Calculated properties

Q: What does DFT (r2SCAN) give for SnZnS2 (Pbcn)?
A: The net magnetization is 0.00 μB/atom.

Q: What does DFT (r2SCAN) give for Ca8Si17O36F12 (P2)?
A: The net magnetization is 0.00 μB/atom.

Q: What does DFT (r2SCAN) give for Al3GaAu2 (I-42d)?
A: The net magnetization is 0.00 μB/atom.

Task: estimate the DFT-PBE result for PtPdPo2 (P-3m1).
Answer: net magnetization 0.00 μB/atom

Q: What does DFT (r2SCAN) give for Al4Ga (R-3m)?
A: The net magnetization is 0.00 μB/atom.

Q: What does DFT (r2SCAN) give for Sr6Si2NH (C2/m)?
A: The net magnetization is 0.00 μB/atom.

Task: estimate the DFT (r2SCAN) result for scheelite-type TcRbO4 (I41/a).
Answer: net magnetization 0.00 μB/atom

Q: What does DFT-PBE give for GaPt4Mg4 (I4/mmm)?
A: The net magnetization is 0.00 μB/atom.

Q: What does r2SCAN+rVV10 give for CsCaN3Cl2 (P2/m)?
A: The net magnetization is 0.00 μB/atom.

Q: What does DFT (r2SCAN) give for InTiHfN (P-3m1)?
A: The net magnetization is 0.00 μB/atom.

Q: What does r2SCAN+rVV10 give for La3SrSbSe3 (Pm-3m)?
A: The net magnetization is 0.00 μB/atom.

Q: What does DFT (r2SCAN) give for Pd2Sr (P63/mmc)?
A: The net magnetization is 0.00 μB/atom.

Task: estimate the r2SCAN+rVV10 result for Sc2S3O12 (R-3c).
Answer: net magnetization 0.00 μB/atom

Q: What does DFT (r2SCAN) give for Na3CoC3O3 (P-62m)?
A: The net magnetization is 0.00 μB/atom.

Task: estimate the DFT (r2SCAN) result for SnNiAc (Pnma).
Answer: net magnetization 0.00 μB/atom

Q: What does DFT (r2SCAN) give for NaLiAgSn (F-43m)?
A: The net magnetization is 0.00 μB/atom.

Q: What does vdW-DF-cx give for PbGe3S4 (Pm)?
A: The net magnetization is 0.00 μB/atom.

Q: What does DFT (r2SCAN) give for Co3ErSi2 (Imma) (remark: 4f moments left out)?
A: The net magnetization is 0.00 μB/atom.

Q: What does DFT (r2SCAN) give for Zn4CuCa (P-6m2)?
A: The net magnetization is 0.00 μB/atom.

Q: What does r2SCAN+rVV10 give for In2Te3 (Cc)?
A: The net magnetization is 0.00 μB/atom.

Task: estimate the DFT-PBEsol result for BaC6 (P6/mmm).
Answer: net magnetization 0.00 μB/atom

Task: estimate the r2SCAN+rVV10 result for TaOBr2 (C2/m).
Answer: net magnetization 0.00 μB/atom

Task: estimate the DFT-PBEsol result for CoThSi (I41md).
Answer: net magnetization 0.00 μB/atom

Task: estimate the optB86b-vdW result for TcTa2SbS6 (C2/m).
Answer: net magnetization 0.00 μB/atom

Task: estimate the rev-vdW-DF2 result for AuCl2 (P-1).
Answer: net magnetization 0.00 μB/atom

Q: What does hybrid DFT (HSE06) give for In3AlAs2Te3 (Cm)?
A: The net magnetization is 0.00 μB/atom.

Task: estimate the DFT (r2SCAN) result for AgReHf2 (P4/mmm).
Answer: net magnetization 0.00 μB/atom

Q: What does DFT (r2SCAN) give for Zr2NH2 (P-3m1)?
A: The net magnetization is 0.00 μB/atom.

Q: What does DFT (r2SCAN) give for Tl5Sr (P-62m)?
A: The net magnetization is 0.00 μB/atom.

Task: estimate the DFT (r2SCAN) result for Pd2MgK2 (P-1).
Answer: net magnetization 0.00 μB/atom

Q: What does r2SCAN+rVV10 give for α-Mg3Bi2 (P-3m1)?
A: The net magnetization is 0.00 μB/atom.

Q: What does DFT (r2SCAN) give for Ga3Dy (Pm-3m) (remark: 4f moments left out)?
A: The net magnetization is 0.00 μB/atom.